Computed values

| Crystal | Space group | Case | Theory | Wire-grid PER at 193 nm [dB] | Optical transmission through the wire-grid polarizer (WGP) at 193 nm [%] |
|---|---|---|---|---|---|
| indium nitride (InN) | Pbca | - | Meep, on r2SCAN with the gap of HSE06 | 36.4 | 29 |
| Hg3As4O8 | P21/c | gap: own, wavelength: 193, period: 100, width: 30, height: 150 | Meep, on r2SCAN+rVV10 | 26.8 | 30 |
| NaGeN | P63mc | - | Meep, on r2SCAN with the gap of HSE06 | 31.2 | 26 |
| MgBi2O4 | P42/mbc | - | Meep, on r2SCAN+rVV10 with the gap of HSE06 | 37.2 | 27 |